Simulation summary

DFT (PBEsol) run on Al3BiIn3P5 (P3m1) finished: enthalpy of formation = -0.2 eV atom⁻¹
DFT (r2SCAN) run on Al2SiZr (I-4m2) finished: enthalpy of formation = -0.5 eV atom⁻¹
r2SCAN+rVV10 run on Cr2FeO6Sn (R3) finished: enthalpy of formation = -2.0 eV atom⁻¹
hybrid DFT (HSE06) run on Al4PAsSb2 (Pmm2) finished: enthalpy of formation = -0.4 eV atom⁻¹
DFT (r2SCAN) run on InAl6P7 (R3m) finished: enthalpy of formation = -0.7 eV atom⁻¹
DFT (PBEsol) run on BaSn3Te4 (Pm-3m) finished: enthalpy of formation = -0.6 eV atom⁻¹
hybrid DFT (HSE06) run on Zn5Se4Te (C2/m) (remark: doubtful: it includes the strain energy of another functional's geometry) finished: enthalpy of formation = -0.5 eV atom⁻¹
DFT (r2SCAN) run on Sc6CoRu3Ni2 (I4mm) finished: enthalpy of formation = -0.5 eV atom⁻¹
PET-OMat-S (machine-learned potential) run on BeP4PbSnZn (I-4) finished: enthalpy of formation = -0.1 eV atom⁻¹
DFT (LDA) run on SnGeO4 (Cmmm) finished: enthalpy of formation = -2.0 eV atom⁻¹
DFT (r2SCAN) run on AlBGa2Sb4 (P-42m) finished: enthalpy of formation = 0.0 eV atom⁻¹
PBEsol+D3(BJ) run on NaLiAgSb (F-43m) finished: enthalpy of formation = -0.4 eV atom⁻¹